First-principles data

We ran an independent-particle absorption spectrum (r2SCAN, shifted to HSE06's gap) on SrY2O4 (strontium yttrium oxide) in Pnma and found that its theoretical energy of the absorption threshold above the fundamental gap is 0.66 eV, its birefringence at 589 nm is 0.036 and its real refractive index (589 nm) is 1.94.
We ran an independent-particle absorption spectrum (r2SCAN, shifted to HSE06's gap) on Gd2TiO5 in Pnma and found that its theoretical energy of the absorption threshold above the fundamental gap is 0.13 eV, its birefringence at 589 nm is 0.017 and its real refractive index (589 nm) is 2.05.
When the strontium vanadium oxide Sr3V5O12 in Ia-3d (gap: own, wavelength: 700, thickness: 500) is calculated with r2SCAN+U, the theoretical energy of the absorption threshold above the fundamental gap is 0.03 eV, the theoretical Kane parameter Ep for the transition across the lowest direct bandgap is 0.10 eV, the real refractive index (700 nm) is 2.30 and the birefringence at 700 nm is 0.272.
We ran an independent-particle absorption spectrum (r2SCAN+rVV10, shifted to HSE06's gap) on ZnAlSbTe in R3m and found that its theoretical energy of the absorption threshold above the fundamental gap is 0.30 eV, its birefringence at 589 nm is 0.064 and its real refractive index (589 nm) is 3.31.
When Ba2O(SeO4) in C2/m (gap: HSE06, wavelength: 589, thickness: 500) is calculated with an independent-particle absorption spectrum (r2SCAN, shifted to HSE06's gap), the theoretical energy of the absorption threshold above the fundamental gap is 0.59 eV, the real refractive index (589 nm) is 1.77 and the birefringence at 589 nm is 0.039.
We ran DFT-r2SCAN on AsSe2 in C2 (gap: own, wavelength: 589, thickness: 500) and found that its theoretical energy of the absorption threshold above the fundamental gap is 0.26 eV, its theoretical Kane parameter Ep for the transition across the lowest direct bandgap is 0.47 eV, its real refractive index (589 nm) is 3.20 and its birefringence at 589 nm is 0.719.
We ran an independent-particle absorption spectrum (r2SCAN+U, shifted to HSE06's gap) on CoTi2O5 (cobalt dititanate) in Cmcm (gap: HSE06, wavelength: 589, thickness: 500) and found that its theoretical energy of the absorption threshold above the fundamental gap is 0.40 eV, its real refractive index (589 nm) is 2.30 and its birefringence at 589 nm is 0.132.
When the lutetium bismuth oxide LuBiO3 in R3c is calculated with an independent-particle absorption spectrum (r2SCAN, shifted to HSE06's gap), the theoretical energy of the absorption threshold above the fundamental gap is 0.22 eV, the birefringence at 589 nm is 0.018 and the real refractive index (589 nm) is 2.21.
We ran an independent-particle absorption spectrum (r2SCAN, shifted to HSE06's gap) on Sc2O2S (scandium oxysulfide) in P6_3/mmc and found that its theoretical energy of the absorption threshold above the fundamental gap is 0.63 eV, its birefringence at 589 nm is 0.035 and its real refractive index (589 nm) is 2.45.